When BaZnSbH in P4/nmm is calculated with r2SCAN meta-GGA, the cell volume per atom is 24.0 Å³ per atom. We ran r2SCAN+U shifted to the HSE06 gap on K2WF6 in P42/mnm and found that its calculated absorption onset energy minus bandgap is 4.18 eV, its threshold energy for direct absorption of 10 per micrometer is 6.40 eV, its optical absorption coefficient for vertical transitions at a wavelength of 589 nm is 0.00 per μm and its photovoltaic efficiency limit of a 0.5 μm film from direct optical transitions is 0.3 %. We ran r2SCAN meta-GGA on Ca2Rh2Sn in #127 and found that its DOS(EF) is 0.67 per eV per atom. We ran r2SCAN meta-GGA on BaAg2Al6 in #123 (remark: metallic, and in good metals electrons carry most of the heat) and found that its Pugh's ratio B/G is 2.65, its vl is 4.54 km/s, its vt is 2.27 km/s, its Debye velocity is 2.55 km/s, its characteristic Debye temperature Θ is 277 K and its minimum lattice thermal conductivity is 0.67 W/(m·K). We ran r2SCAN meta-GGA on NiPd6Cu2 in #69 and found that its E_f is -0.06 eV per atom. When MgTiPdPt in #216 is calculated with r2SCAN meta-GGA, the R(450 nm) is 47 %, the R(550 nm) is 40 %, the R(633 nm) is 50 % and the R(650 nm) is 50 %. We ran r2SCAN meta-GGA on YRh2B2 in #139 and found that its real relative permittivity (n² − k²) at 633 nm is 2.5 and its imaginary part of the relative permittivity at 633 nm is 16. We ran r2SCAN meta-GGA on SmAuIn in #189 and found that its plasma frequency ωp is 3.27 eV, its root-mean-square Fermi velocity is 4.85 ×10⁵ m/s, its electrical resistivity times electron MFP is 23.1 ×10⁻¹⁶ Ω m², its minimum plasma energy ħω_p is 2.08 eV, its largest intraband plasma frequency is 4.84 eV and its figure of merit ρλ along the optimal transport axis is 10.9 ×10⁻¹⁶ Ω m². When K2HgNp3O12 in #12 is calculated with r2SCAN meta-GGA, the depth of the other spin channel's band edge below the valence band maximum is 0.34 eV and the E_CBM(opposite spin) − E_CBM is 0.02 eV. We ran r2SCAN meta-GGA on Ag3BS3 in #15 and found that its VB1–VB2 splitting is 0.00 eV. We ran r2SCAN meta-GGA on Ta3VMn2 in #123 and found that its resistivity × MFP, worst axis is 18.3 ×10⁻¹⁶ Ω m². We ran r2SCAN meta-GGA on K3PrDy2O6 in #12 (remark: 4f levels left out) and found that its convex hull distance ΔE_hull is 9 meV/atom and its ρ is 5.63 g/cm^3. We ran r2SCAN meta-GGA on LaAg4Zn2 in #139 and found that its mean La Bader volume is 21.5 Å³, its mean Ag Bader volume is 20.2 Å³ and its mean Zn Bader volume is 15.5 Å³. When Fe2RuRh9 in #123 is calculated with r2SCAN meta-GGA, the Fe 3d orbital occupancy per atom is 6.4, the mean energy of the filled iron 3d states measured from the Fermi level is -3.73 eV, the Ru 4d orbital occupancy per atom is 7.1, the mean energy of the filled ruthenium 4d states measured from the Fermi level is -3.16 eV, the Rh 4d orbital occupancy per atom is 8.2 and the mean energy of the filled rhodium 4d states measured from the Fermi level is -3.03 eV. We ran r2SCAN meta-GGA on Ti3Nb3Sb2 in Pmm2 and found that its E_f is -0.38 eV per atom. We ran r2SCAN meta-GGA on CuAg6 in #12 and found that its ε″ (interband, 0.5 eV) is 21, its ε″ (interband, 0.75 eV) is 5.1, its ε″ (interband, 1 eV) is 1.9, its ε″ (interband, 1.25 eV) is 0.95, its ε″ (interband, 1.5 eV) is 0.55 and its ε″ (interband, 2 eV) is 0.46. We ran r2SCAN+rVV10 on Cs3Pr2TmS6 in C2/m (remark: 4f levels left out) and found that its calculated Eg (direct) is 2.65 eV. We ran r2SCAN shifted to the HSE06 gap + SOC on Ba2PbB6O12 in R-3c and found that its threshold energy for direct absorption of 1 per micrometer is 5.18 eV, its calculated absorption onset energy minus bandgap is 0.16 eV, its threshold energy for direct absorption of 10 per micrometer is 5.18 eV, its optical absorption coefficient for vertical transitions at a wavelength of 589 nm is 0.00 per μm and its photovoltaic efficiency limit of a 0.5 μm film from direct optical transitions is 0.0 %. We ran r2SCAN meta-GGA on MnIrPtAl in I-4m2 and found that its DOS(EF) is 0.20 per eV per atom. We ran r2SCAN meta-GGA on CaMgPd in Pnma and found that its R(450 nm) is 56 %, its R(550 nm) is 69 %, its R(633 nm) is 74 % and its R(650 nm) is 74 %. We ran r2SCAN meta-GGA on Ta2CoB2 in Immm and found that its principal component of the electric field gradient at the tantalum site is 2.43 ×10²¹ V/m², its EFG asymmetry parameter η at the Ta site is 0.95, its magnitude of e²qQ/h at the Ta site is 186 MHz, its highest pure quadrupole resonance frequency of tantalum is 36.0 MHz, its principal component of the electric field gradient at the cobalt site is 2.19 ×10²¹ V/m² and its EFG asymmetry parameter η at the Co site is 0.77. We ran r2SCAN+U on SrLa3Cr4O12 in Cm and found that its O 2p orbital occupancy per atom is 4.9 and its mean energy of the filled oxygen 2p states measured from the Fermi level is -3.31 eV. When Au2AgGe in #123 is calculated with r2SCAN meta-GGA, the L* (CIELAB colour) is 83, the CIELAB a* is 0.00, the colour coordinate b* is -1 and the chroma (C*ab) is 1. When SrCuMnSe3 in #11 is calculated with r2SCAN meta-GGA, the Js is 0.34 T and the spin polarization P at the Fermi energy is 84 %.